DFT results

formula & space group & case & measured & method & result \\
\hline
Ge$_5$Si & P3m1 & P = 1 GPa & - & GGA-PBE & lowest ω$_{opt}$(Γ) (< 0 if imaginary) 55.79 1/cm \\
Ga$_2$TeSe & P6$_3$mc & (0001) plane strained biaxially by +1.5% & - & PBE+D3(BJ) & lowest ω$_{opt}$(Γ) (< 0 if imaginary) 22.00 1/cm \\
Mg$_4$SSe$_3$ & P-6m2 & - & - & r²SCAN & lowest ω$_{opt}$(Γ) (< 0 if imaginary) 71.92 1/cm; average ε$_∞$ 4.482; orientationally averaged refractive index in the long-wavelength limit 2.117; linear birefringence (e-ray index minus o-ray index) 0.150 \\
Ge$_3$Si & R3m & (10-10) plane strained biaxially by -3% & - & GGA-PBE & lowest ω$_{opt}$(Γ) (< 0 if imaginary) 58.01 1/cm \\
MgZnO$_2$ & P4/mmm & (001) in-plane biaxial strain of +3%, no out-of-plane cell relaxation & - & rigid-ion Morse (force field) & lowest ω$_{opt}$(Γ) (< 0 if imaginary) 158.4 1/cm \\
CdI2-type hafnium disulfide & - & shear strain of +1.5% between the [1-100] and [0001] directions & unstrained HfS2 (P-3m1): electronic permittivity 6.2 (in the basal plane, infrared reflectivity), refractive index 2.49 & PBE+D3(BJ) & lowest ω$_{opt}$(Γ) (< 0 if imaginary) 151.1 1/cm; average ε$_∞$ 9.037; orientationally averaged refractive index in the long-wavelength limit 3.006 \\
CuPt-ordered In$_2$PAs & - & uniaxial strain ε = +0.5% along [0001] & - & LDA & lowest ω$_{opt}$(Γ) (< 0 if imaginary) 47.17 1/cm \\
TiSnS$_4$ & P-3m1 & (0001) plane strained biaxially by -1.2% & - & PBE+D3(BJ) & lowest ω$_{opt}$(Γ) (< 0 if imaginary) 34.70 1/cm \\
RuCo$_2$Pt$_3$Ni$_2$ & P4mm & - & - & MACE-MPA-0 (machine-learned potential) & lowest ω$_{opt}$(Γ) (< 0 if imaginary) 57.61 1/cm \\
Cu2GaAlO4 & P-3m1 & - & - & GGA-PBEsol & lowest ω$_{opt}$(Γ) (< 0 if imaginary) 60.94 1/cm; average ε$_∞$ 5.787 \\
MgGeO$_3$ (magnesium metagermanate) & R32 & - & - & SevenNet-0+D3(BJ) (machine-learned potential) & lowest ω$_{opt}$(Γ) (< 0 if imaginary) 199.7 1/cm \\
CeB$_6$ (cerium hexaboride) & Pm-3m & uniaxial strain ε = +0.5% along [111] & - & GGA-PBE & lowest ω$_{opt}$(Γ) (< 0 if imaginary) 167.4 1/cm \\
Sc$_3$GaP$_4$ & Cm & - & - & GGA-PBEsol & lowest ω$_{opt}$(Γ) (< 0 if imaginary) 39.00 1/cm \\
TaNb$_5$AsP$_5$ & Cm & - & - & PET-MAD-S 1.6 (machine-learned potential) & lowest ω$_{opt}$(Γ) (< 0 if imaginary) 107.0 1/cm \\
Cd$_2$TeSe & P-4m2 & (001) plane strained biaxially by -3% & - & CHGNet 0.3.0 (machine-learned potential) & lowest ω$_{opt}$(Γ) (< 0 if imaginary) 19.76 1/cm \\
YPaO$_4$ & I4$_1$/amd & (001) in-plane biaxial strain of +4.5%, no out-of-plane cell relaxation & - & GGA-PBEsol & lowest ω$_{opt}$(Γ) (< 0 if imaginary) 80.45 1/cm; average ε$_∞$ 5.548; orientationally averaged refractive index in the long-wavelength limit 2.356; linear birefringence (e-ray index minus o-ray index) 0.016 \\